Simulation summary

[DFT-PBEsol] Fe2CoNi [P4/mmm], (110) surface, 8.1 Å film: density of electronic states g(E) within roughly 0.2 eV on either side of the Fermi level = 0.769 states/eV per atom, spin polarization near EF = -64.47 %, maximum local spin moment = 2.891 μB
[DFT-PBEsol] ordered Cd0.5Zn0.5S0.5Se0.5 [P3m1], Cl_Se, 1 of 9 replaced: substitution energy = 0.32 eV
[DFT-HSE06] ordered Si0.5Ge0.25Sn0.25 [P3m1], (11-20) surface plane, slab thickness 8.2 Å, H-passivated: calculated Eg (direct) = 2.418 eV
[PBE+D3(BJ)] lead metastannate [Cmcm], neutral V_O (site 2 of 2), 30-atom supercell, elemental reference states: E_f = 3.73 eV
[RPBE] KBi2 [I4_1/amd], Zr_K, 1-in-8 doping, with +3.6% equibiaxial strain parallel to (001) (remark: doubtful: it includes the strain energy of another functional's geometry): substitution energy = 2.96 eV
[r2SCAN+D3(BJ)] molybdenum diselenide [P2_1/m]: E_form = -0.64 eV per atom; vs measured: MoSe2 (P63/mmc): formation enthalpy = -234.4 kJ/mol (298 K, fluorine combustion calorimetry)
[DFT-r2SCAN] HfZrO4 [Pmmn]: calculated Eg (direct) = 4.733 eV
[DFT-PBEsol] C40 VSi2 [P6222], (0001) surface, 8.5 Å film: net magnetic moment μ = 0.21 Bohr magnetons per atom
[SCAN] CsOs2O6 [I4_1/amd], neutral V_Os, 36-atom supercell, elemental reference states (remark: doubtful: it includes the strain energy of another functional's geometry): E_f = 3.67 eV
[HSE03] lithium arsenide [Fm-3m], (110) surface plane, d_slab = 19.5 Å: calculated band-gap energy = 1.64 eV
[RPBE] beta-silicon nitride, (0001) surface plane, d_slab = 5.8 Å: calculated band-gap energy = 2.38 eV; vs measured: bulk Si3N4 (amorphous): band gap = 5.0 eV (approximate value)
[DFT-PBE] HfZrSe4 [R-3m], (11-20) surface, 7.4 Å film: density of electronic states g(E) within roughly 0.2 eV on either side of the Fermi level = 0.253 states/eV per atom
[DFT-PBE] LiInAg6O4 [R-3m]: E_form = -0.34 eV per atom
[PET-OMat-S+D3(BJ) (machine-learned potential)] Ga2AlAsSb2 [Imm2]: Debye temperature from elastic constants = 279.5 K
[r2SCAN+rVV10] scandium tantalate [C2/c], neutral V_Ta, 24-atom supercell, elemental reference states (remark: doubtful: it includes the strain energy of another functional's geometry): E_f = 17.75 eV
[DFT-PBEsol] ordered In0.5Al0.5As [P-3m1], (10-10) surface plane, d_slab = 6.7 Å: work function φ = 5.06 eV